Simulation summary

| Crystal | Space group | Case | Method | Remark | Result |
|---|---|---|---|---|---|
| MoBr4* → MoBr3* + Br* on Mo(110) already carrying 8.0 × 10¹⁴ N adatoms/cm² | - | lateral cell area: 1.12 nm² | optB88-vdW//rev-vdW-DF2 | the same calculation in rev-vdW-DF2 missed its lab check on clean surfaces' barriers; the saddle has no imaginary mode on a rigid slab; the layer rearranges into a higher form than its reference, and a lower one may exist | transition-state energy relative to the gas-phase reactant -2.89 eV |
| ZB indium arsenide | - | H_i center, q = +1, n_def = 1 × 10²⁰ cm⁻³, no scattering by free carriers | HSE06 (partly with r2SCAN force constants) + T-matrix and Boltzmann transport | the same calculation in r2SCAN missed its lab check on dopants that give free carriers; the defect's scattering is probably a little low; rough, as an atom is too loosely held to be harmonic | suppression of the phonon thermal conductivity at 300 K 50 %; excess thermal resistivity at 300 K 37 m K/kW |
| the Σ31 (7-32)[11-2] symmetric tilt grain boundary in bcc Ta | - | - | LAK + Landauer transport | the same calculation in r2SCAN missed its lab check | area-normalized resistance 0.715 fΩ m²; mean electron reflection probability 54.2 %; area-normalized Landauer conductance 0.7582 ×10¹⁵ S/m² |
| an isolated pair of neutral Ca and Y atoms | - | lowest electronic state found, classical scattering by the repulsive part of the potential, by centre-of-mass energy | scalar-relativistic PBE0 | not checked against measurements | momentum-transport cross section for collisions at 100 eV 4.31 Å²; momentum-transport cross section for collisions at 300 eV 2.54 Å²; momentum-transport cross section for collisions at 1000 eV 1.28 Å²; momentum-transport cross section for collisions at 3000 eV 0.612 Å² |
| α-alumina | R-3c, rhombohedral | W_i center, minimum-energy configuration at every charge state | HSE | the same atoms are lower as another defect; a doubtful state; not checked against measurements | hydrostatic strain-induced shift in formation energy for charge state q = +4 at ΔV/V = -1.5%, with EF at the valence band maximum 616 meV; hydrostatic strain-induced shift in formation energy for charge state q = +4 at ΔV/V = +1.5%, with EF at the valence band maximum -599 meV; E_form(ε_biax = -2%) − E_form(ε_biax = 0), (001) plane, q = +4, EF = EV 1376 meV; E_form(ε_biax = +2%) − E_form(ε_biax = 0), (001) plane, q = +4, EF = EV -417 meV; ΔE_form (-1% strain, uniaxial stress ∥ [100], q = +4, EF at VBM, most stable orientation) 239 meV; ΔE_form (+1% strain, uniaxial stress ∥ [100], q = +4, EF at VBM, most stable orientation) -77 meV |
| amorphous SiO2 with 4.1 Si-CH3 per nm² | - | etch step (*O)3Si(CH3) + HF(g) → (*O)2SiF(CH3) + *OH (HF breaking the Si-O back bond), at the Si that starts bonded to O at 1.62, O at 1.64, O at 1.67 and C at 1.85 Å, whose 1.62 Å bond breaks, 1.45 nm² cell | HSE06-D3(BJ)//r2SCAN+rVV10 with a ωB97M-V cluster correction | r2SCAN+rVV10 missed its lab check on barriers; may include the release of crowding strain; one patch of a glass that a learned potential made; one site of one small amorphous model | activation energy Ea with respect to the adsorbed reactant state 1.17 eV; relative TS energy (separated reactants = 0) 0.80 eV; back-reaction barrier 0.91 eV |
| hydrogenated amorphous silicon carbide (SiC:H) with 42% H (modelled as Si40C44H60) | - | reaction Si-CH3 + H2O → Si-OH + CH4 of one molecule with one Si-CH3 bond, at one 1.88 Å bond picked as typical, with the attacked Si bonded to 1 H and 3 C, and the leaving C to 3 H and 1 Si at angles of 109°, 111° and 115° to the bond | r2SCAN+rVV10 | the glass is a bond-switching model | change in zero-point energy on forming the prereaction complex from the gas-phase molecule and the empty glass 0.06 eV; zero-point energy correction to the transition-state energy relative to the free gas and the empty glass -0.04 eV; zero-point vibrational energy correction to ΔE_rxn (from the separated molecule and glass, by-product taken out to the gas phase) 0.01 eV |
| 2H-tungsten diselenide | - | Co_W center | r2SCAN+rVV10 with HSE06 band edges | this method missed its lab check on levels | zero-phonon line (ZPL) for hole capture at q = -1 0.79 eV; structural relaxation energy after a defect of charge -1 captures a hole 0.07 eV; photoluminescence linewidth at 300 K for recombination of a valence-band hole with the defect in charge state -1 0.14 eV |